SevenNet-l3i5 (machine-learned potential) gives Mg2AlBiO6 (space group R3) a G_VRH of 81.58 GPa, an E_VRH of 208.5 GPa, an elastic tensor component C11 of 272.2 GPa, an elastic tensor component C12 of 108.4 GPa, an elastic tensor component C13 of 95.68 GPa and an elastic tensor component C33 of 265.8 GPa. rigid-ion Morse (force field) predicts that Sr3NiO4 (space group R-3c) has a G_VRH of 35.52 GPa, an E_VRH of 91.72 GPa, an elastic tensor component C11 of 128.1 GPa, an elastic tensor component C12 of 51.43 GPa, an elastic tensor component C13 of 43.21 GPa and an elastic tensor component C33 of 126.6 GPa. PET-MAD-S 1.6 (machine-learned potential) gives In3Al3P2Sb4 (space group P3m1) a G_VRH of 25.44 GPa, an E_VRH of 65.72 GPa, an elastic tensor component C11 of 88.12 GPa, an elastic tensor component C12 of 34.09 GPa, an elastic tensor component C13 of 31.22 GPa and an elastic tensor component C33 of 105.0 GPa. PBEsol gives BaCaZnBi2 (space group Cmc21) a G_VRH of 20.73 GPa, an E_VRH of 51.97 GPa, an isotropic Poisson ratio (VRH) of 0.253, a longitudinal sound velocity vl (polycrystalline) of 3.025 km/s, a vt (polycrystal) of 1.739 km/s and a Debye characteristic temperature from elastic data of 181.1 K.